DFT-PBEsol predicts that Ta5Ru6Ni in Immm has a D(E) averaged from about 0.4 eV below to about 0.4 eV above E_F of 0.683 states/eV per atom, an isotropic shear modulus μ (Hill approximation) of 80.30 GPa, a modulus of elasticity (Hill average) of 218.9 GPa, a Hill-averaged Poisson ratio of 0.363, a polycrystalline longitudinal sound velocity of 5.071 km/s and a transverse sound velocity v_t of the polycrystalline aggregate of 2.353 km/s. DFT-HSE06 gives the (110) surface of Nb5Te4 in I4/m (7.3 Å film) (remark: doubtful: it includes the strain energy of another functional's geometry) a γ_surf of 0.44 J/m². DFT-PBEsol gives a (11-20)-oriented ordered ZnSe0.6Te0.4 surface in R3m (6.2 Å thick film) an E_vac − E_CBM of 3.75 eV. SevenNet-0 (machine-learned potential) gives ordered Mg0.5Cd0.5S in Cm a formation energy from the elements of -1.03 eV/atom. MACE-MPA-0 (machine-learned potential) predicts that NiCu3Al2 in P3m1 has an isotropic shear modulus μ (Hill approximation) of 43.43 GPa, a modulus of elasticity (Hill average) of 116.3 GPa, a stiffness matrix element C11 of 176.6 GPa, a stiffness matrix element C12 of 97.20 GPa, a stiffness matrix element C13 of 82.18 GPa and a stiffness matrix element C33 of 206.7 GPa. PBEsol+DMFT gives CsCrTe2 in R-3m a maximum long-time d-shell magnetic moment in the paramagnetic phase of 3.485 μ_B and a maximum equal-time d-shell moment of 3.670 μ_B. r2SCAN+rVV10 gives a Ga atom occupying a Zn lattice site in Cu4ZnAl in C2/m (1 of 6 replaced) (remark: doubtful) a D(E) averaged from about 0.4 eV below to about 0.4 eV above E_F of 0.252 states/eV per atom. DFT-HSE06 predicts that Zr2AuAl2 in P4/mbm has a D(E) averaged from about 0.4 eV below to about 0.4 eV above E_F of 0.293 states/eV per atom. optB88-vdW gives a (111)-oriented Cs2PoAt6 surface in Fm-3m (13.8 Å thick film) (remark: doubtful: it includes the strain energy of another functional's geometry) a γ_surf of 0.15 J/m². DFT-HSE06 predicts that a neutral missing Te atom (site 1 of 5) in W3MoS3Te5 in P1 (supercell of 24 atoms) has a calculated largest spacing between adjacent energy levels near the Fermi level of 0.230 eV and a calculated energy gap between occupied and unoccupied states of 0.230 eV. optB86b-vdW predicts that SrRh5P2 in Immm has a D(E) averaged from about 0.4 eV below to about 0.4 eV above E_F of 0.604 states/eV per atom. HSE06+D3(BJ) gives a sheet of W2Se3Te in P2/m (2 layers) a calculated band-gap energy of 1.58 eV. DFT-r2SCAN gives a Bi atom occupying a Ni lattice site in Cr3Si-type V3Ni (1 of 8 replaced) a substitution energy E_sub of 2.28 eV. PET-OMat-S+D3(BJ) (machine-learned potential) predicts that neutral H at an interstitial site in ordered InSe0.75S0.25 in P3m1 (relative to the pure elements, supercell of 32 atoms) has an E_f of 1.04 eV. DFT-r2SCAN predicts that a Pt atom occupying an Ag lattice site in Pd5AgP in P4/mmm (1 of 4 replaced) has a substitution energy E_sub of 0.04 eV. r2SCAN+rVV10 gives Mn5FeCo6 in Cmmm (remark: doubtful: it includes the strain energy of another functional's geometry) a formation energy from the elements of -0.19 eV/atom.